- LuGaAl6O12 [R3, #146]: r2SCAN+D4 (remark: doubtful: it includes the strain energy of another functional's geometry) energy of mixing from GaAl3O6 and LuAl3O6 in the R-3 structure 1.027 meV/atom